Compound & Symmetry & Case & Method & Remark & Result \\
\hline
CaCuP & P63/mmc & Ca on Cu's site & r²SCAN with HSE06 band edges & - & (+1/0) CTL above the VBM 0.38 eV; (+1/0) CTL below the CBM 0.03 eV \\
B0.969Ga0.031N & F-43m & statistically disordered mixed crystal & DFT (r2SCAN) & - & ΔH_mix 47.4 meV atom⁻¹; Ω (regular solution model) 3.182 eV per shared site; D_calc 3.67 g/cm³; V/V_Vegard − 1 0.2 % \\
monoclinic CaV3O8 & C2/m & (001) face, a half-occupied layer of Ca termination above O & r²SCAN+U & - & surface energy per unit area 0.7 J/m2 \\
monoclinic RhSbAs & P21/c & point defect N_As, defect formation energy minimized over growth conditions & r²SCAN with HSE06 band edges & - & formation energy E_f of the defect with charge 0 for a Fermi level at the top of the valence band 3.50 eV \\
rhombohedral Al2(CN2)3 & R-3c & point defect Al_i & DD-RSH-CAM & - & (+3/+1) CTL above the VBM 3.02 eV; (+3/+1) CTL below the CBM 2.53 eV; (+1/-1) CTL above the VBM 3.79 eV; (+1/-1) CTL below the CBM 1.77 eV; (-1/-3) CTL above the VBM 4.49 eV; (-1/-3) CTL below the CBM 1.07 eV \\
triclinic Na2Ba2UO2S4 & P-1 & point defect Mg_Na, defect formation energy minimized over growth conditions & r²SCAN with HSE06 band edges & further charges may be stable & formation energy E_f of the defect with charge +1 for a Fermi level at the top of the valence band -0.62 eV; formation energy E_f of the defect with charge 0 for a Fermi level at the top of the valence band 1.09 eV \\
c-In2O3 & - & C_O-V_O complex & DFT (r2SCAN) & the host may rearrange around C_O–v_O(+4) & Eb ((C_O–V_O)^+4 from C_O^+2 + V_O^+2, positive = bound) -0.09 eV \\
anatase (TiO2) & - & point defect Mg_i & hybrid DFT (HSE06) & further charges may be stable & (+2/+1) CTL above the VBM 3.66 eV; (+2/+1) CTL below the CBM 0.02 eV; (+1/0) CTL above the VBM 3.68 eV; (+1/0) CTL below the CBM 0.00 eV \\
monoclinic Cu2HgSiTe2Se2 & C2 & (001) face, a half-occupied layer of Hg termination above Te, from the bulk band edges & r²SCAN+rVV10 & - & E_vac − E_VBM 4.6 eV \\
triclinic K2Mn(SO4)2·2H2O & P-1 & (103) face, O4H termination above OH, from the bulk band edges & hybrid DFT (HSE06) & - & E_vac − E_VBM 6.8 eV \\
monoclinic BiCuMgS3 & P21/m & (10-1) face, Bi termination above S, from the bulk band edges & DFT (r2SCAN) & - & E_vac − E_VBM 3.7 eV \\
SrIn0.5Y1.5O4 & Pnma & random alloy & hybrid DFT (HSE06) & - & computed band gap Eg 4.9 eV \\
monoclinic P2S7 & P21/c & electron self-trapping & r²SCAN+rVV10 & - & self-trapping energy EST 0.39 eV; energy level below the conduction band minimum 1.53 eV; structural distortion energy ΔE_dist 1.14 eV; hopping barrier 0.39 eV \\
orthorhombic YFeO3 & Pnma & (121) face, O termination above 2 O, O and O & r²SCAN+U & - & outward displacement of the outermost O atoms relative to the slab centre -0.13 Å \\
pyrite-type PtBi2 & Pa-3 & dilute Mn solute & r²SCAN+rVV10 & it replaces Pt; with a chemical potential of -0.8 eV for the replaced atom & solution energy relative to the elemental solute 0.39 eV \\
MgCdSe2 & P3m1 & Li on Cd's site & r²SCAN+rVV10 with HSE06 band edges & - & photoluminescence linewidth at 300 K for recombination of a conduction-band electron with the defect in charge state 0 0.43 eV \\
rhombohedral Sb & R-3m & dilute Ag solute & r²SCAN+rVV10 & it replaces Sb & solution energy relative to the elemental solute 0.84 eV; dissolution energy at saturation 0.84 eV; volume change -16.6 Å³ per solute atom \\
SnVSe4 & C2/m & - & r²SCAN+rVV10 & - & exfoliation energy (E_exf) 18.9 meV/Å^2; exfoliation energy per atom 75 meV atom⁻¹; exfoliation energy from a more stable stacking 19.8 meV/Å^2; N(EF) of the monolayer 0.25 per eV per atom; VB–CB overlap (monolayer) 0.60 eV \\
Sr2SmSbO6 & P21/c & self-trapped electron & DFT (r2SCAN) & - & self-trapping energy EST 0.70 eV; energy level below the conduction band minimum 2.14 eV; structural distortion energy ΔE_dist 1.44 eV; hopping barrier 0.51 eV \\
monoclinic Zn(NO3)2·2H2O & P21/c & (001) face, 2 O termination above N & r²SCAN+rVV10 & - & surface energy per unit area 0.4 J/m2 \\
Hf0.367Ti0.633S3 & P21/m & statistically disordered mixed crystal & hybrid DFT (HSE06) & - & conduction band edge near k = (0.2, 0, −0.05) relative to the VBM 1.59 eV; gap from the valence-band maximum to the conduction-band edge at zone-boundary k = (0.5, 0, −0.5) 1.76 eV; gap from the valence-band maximum to the conduction-band edge at zone-boundary k = (0.5, 0, 0) 1.79 eV \\
zincblende MgSe & F-43m & (100) face, a half-occupied layer of Mg termination above Se, from the bulk band edges & r²SCAN+rVV10 & - & E_vac − E_CBM 2.6 eV \\
Mg2Pt & I4/mcm & dilute Al solute & DFT (r2SCAN) & it replaces Mg; with a chemical potential of -0.34 eV for the replaced atom & solution energy relative to the elemental solute -0.46 eV \\
tetragonal Cu2CrSe4 & P-42m & - & r²SCAN+rVV10 & - & single-layer electron affinity 4.83 eV; layer thickness between outermost atomic planes 2.78 Å; strain ε of the layer when freed from the bulk 0.2 %; interlayer distance in the bulk crystal 5.41 Å; closest interlayer contact distance 3.63 Å \\
Y2PdGa & P21/m & (001) surface, ending in Y over Pd & DFT (r2SCAN) & - & electron work function 2.7 eV \\
triclinic Pb(AsF6)F & P-1 & (-131) face, a half-occupied layer of F termination above a half-occupied layer of As2F10, 2 F, Pb, Pb, a half-occupied layer of F and As2F10, from the bulk band edges & r²SCAN+rVV10 & - & E_vac − E_CBM 4.4 eV \\
6H-ZnS & - & point defect H_i, defect formation energy minimized over growth conditions & r²SCAN with HSE06 band edges & - & formation energy E_f of the defect with charge +1 for a Fermi level at the top of the valence band 0.37 eV; formation energy E_f of the defect with charge -1 for a Fermi level at the top of the valence band 4.68 eV \\
orthorhombic Cu2MgSiSe2S2 & Fmm2 & point defect P_Si & r²SCAN with HSE06 band edges & - & PL band width W(300 K) for hole capture by the 0 state 0.33 eV \\
Ni0.25Co0.75TiO3 & R-3 & statistically disordered mixed crystal & r²SCAN+U & - & average nearest-neighbor distance d(Ni–O) 2.09 Å; average nearest-neighbor distance d(Co–O) 2.11 Å \\
orthorhombic Rb2Hg3S4 & Ibam & point defect V_Hg, 8g (0, 0.34, 0.25) & r²SCAN+rVV10 with HSE06 band edges & further charges may be stable & zero-phonon transition energy for electron capture by the q = +2 defect 1.58 eV; dFC (electron capture, initial charge state +2) 1.51 eV; mean energy of the phonons coupled to electron capture by a center of charge +2 15 meV; lower-bound estimate of the Huang–Rhys parameter S for electron trapping in charge state +2 99.7; classical CC-diagram barrier to nonradiative electron trapping by a defect of charge +2 0.00 eV \\
monoclinic IrSb2 & P21/c & (001) face, Sb termination above Sb and Ir, from the bulk band edges & hybrid DFT (HSE06) & - & E_vac − E_CBM 4.0 eV \\
monoclinic PrHo3S6 & P21/m & point defect Mn_Ho, reduced coordinates (0.16, 0.25, 0.59), position 2e & r²SCAN with HSE06 band edges & - & number of unpaired electrons outside 4f shells in charge state +1 3; number of unpaired electrons outside 4f shells in charge state 0 4; number of unpaired electrons outside 4f shells in charge state -1 5 \\